Sr2Cd2Zn (Immm) was studied in DFT (r2SCAN), where its hyperbolic window width ΔE equals 0.00 eV, its C*<sub>ab</sub> equals 9, its L* equals 84, its color coordinate a* equals 2, its b* equals 9 and its minimum plasma frequency over polarization directions equals 3.27 eV.
CoLuC (P4<sub>2</sub>/mmc, No. 131) was studied in r²SCAN+rVV10, where its hyperbolic window width ΔE equals 0.00 eV, its C*<sub>ab</sub> equals 2, its L* equals 73, its color coordinate a* equals 2, its b* equals -1 and its minimum plasma frequency over polarization directions equals 1.74 eV.